Calculated properties

Compound	Space group	System	Method	Remark	V/N [Å³/atom]
RbScC2S2O4	P-1	-	PBEsol	-	17.9
Ir4NiSi2	R-3m	+3% biaxial strain in the (0001) plane	r2SCAN	-	14.0
TlAlPAs	Cc	-	HSE06	-	24.8
Ag2Pd3PtS6	No. 164	-	PBEsol	-	17.8
AsSc2Te	No. 166	-	PBEsol	-	22.1
ordered InP0.75As0.25	No. 38	-	optB86b-vdW	-	26.7
In4N3Sb	No. 25	-	HSE12s	-	18.8
YScIn6	P4/mmm	-	r2SCAN	-	24.0
Ta2CoP	Amm2	-	SevenNet-0 (machine-learned potential)	doubtful: it relaxed to a cell whose proportions differ from the given one's by over 8%	14.4
Hg4O2STe	No. 8	-	r2SCAN	-	22.4
AlPt2Sc3	No. 71	-3% biaxial strain in the (001) plane	vdW-DF3-opt1	-	17.9
CdMgS3Zn	No. 156	-1.2% biaxial strain in the (0001) plane	PBEsol	-	21.8